Calculated properties

Calculations on trigonal Cu$_{2}$AlInO$_{4}$ (P3m1) (1 + 1 superlattice) with MACE-MPA-0 (machine-learned potential) yield an enthalpy of formation of -1.41 eV/atom. Calculations on a sheet of InGaS$_{2}$ with rev-vdW-DF2 yield an enthalpy of formation of -0.59 eV/atom. With SevenNet-0 (machine-learned potential), we obtain for trigonal TaSnC$_{2}$ (P3m1) (2 + 2 superlattice) an enthalpy of formation of 0.35 eV/atom. Calculations on tetragonal Cu$_{2}$TlInSe$_{2}$S$_{2}$ (P$\bar{4}$) (2 + 2 superlattice) with PET-OMat-S (machine-learned potential) yield an enthalpy of formation of -0.35 eV/atom. With MACE-MPA-0+D3(BJ) (machine-learned potential), we obtain for orthorhombic CsLaZr$_{2}$O$_{6}$ (Amm2) an enthalpy of formation of -3.33 eV/atom. Calculations on orthorhombic SiGeS$_{4}$ (Pccm) (1 + 1 superlattice) with RPBE+D3 (remark: doubtful: it includes the strain energy of another functional's geometry) yield an enthalpy of formation of -0.54 eV/atom. Calculations on monoclinic SnGe$_{3}$S$_{2}$Te$_{2}$ (Pm) with rev-vdW-DF2 yield an enthalpy of formation of -0.25 eV/atom. With GGA-PBE, we obtain for hexagonal TaCuS$_{2}$ (P6$_{3}$mc) an enthalpy of formation of -0.77 eV/atom. With MACE-MPA-0 (machine-learned potential), we obtain for triclinic GaBiSb$_{2}$Se$_{6}$ (P1) (2 + 2 superlattice) an enthalpy of formation of -0.31 eV/atom. Calculations on tetragonal Cs$_{2}$HgPbF$_{6}$ (P4/mmm) (1 + 1 superlattice) with SevenNet-l3i5 (machine-learned potential) yield an enthalpy of formation of -2.31 eV/atom. Calculations on ZrNbCN (P4/mmm) (3 + 3 superlattice) with GGA-PBE yield an enthalpy of formation of -1.04 eV/atom. With PET-MAD-S 1.6 (machine-learned potential), we obtain for monoclinic In$_{2}$Al$_{2}$As$_{3}$Sb (C2) an enthalpy of formation of -0.42 eV/atom.